Computed values

r²SCAN gives CaPtGe2 (Immm) a formation enthalpy of -0.79 eV/atom.
r²SCAN predicts that orthorhombic Ni<sub>4</sub>LiSi (Cmmm) has a formation enthalpy of -0.27 eV/atom.
r²SCAN gives trigonal GdLa<sub>2</sub>O<sub>3</sub> (P-3m1) a formation enthalpy of -3.04 eV/atom.
r²SCAN gives rhombohedral Ti<sub>3</sub>La<sub>4</sub>O<sub>12</sub> (R-3) a formation enthalpy of -3.65 eV/atom.
r²SCAN gives triclinic GaInCu<sub>2</sub>SeS<sub>3</sub> (P1) a formation enthalpy of -0.64 eV/atom.
B3LYP predicts that orthorhombic ordered CdTe<sub>0.25</sub>Se<sub>0.75</sub> (Pmm2) has a formation enthalpy of -0.76 eV/atom.
r²SCAN gives trigonal Al<sub>2</sub>Cu<sub>4</sub>Li<sub>3</sub> (P-3m1) a formation enthalpy of -0.18 eV/atom.
r²SCAN gives monoclinic CoMgBaN<sub>2</sub> (C2/m) a formation enthalpy of -0.50 eV/atom.